| formula | space group | measured | method | remark | energy of formation [eV per atom] |
|---|---|---|---|---|---|
| Pt3PdSi2 | Cm | - | vdW-DF-cx | - | -0.61 |
| TiTaCSi | Pmm2, No. 25 | - | r2SCAN+SOC | doubtful: it includes the strain energy of another functional's geometry | -0.33 |
| ilmenite-type ZnSiO3 | R-3 | ZnSiO3 (phase not stated): formation enthalpy = -1262 kJ/mol | SevenNet-l3i5 (machine-learned potential) | - | -2.12 |
| Cd2PbSe2S2 | Fmm2, No. 42 | - | WC | doubtful: it includes the strain energy of another functional's geometry | -0.31 |
| Fr2CsI3Cl6 | C2/m | - | MS0 | - | -1.29 |
| Sr3Sc2O5Te | P4/mmm, No. 123 | - | GGA-PBEsol | - | -3.02 |
| Al5N2P3 | R3m, No. 160 | - | GGA-PBEsol | - | -0.61 |
| K2La2SSe3 | P3m1 | - | r²SCAN | - | -2.12 |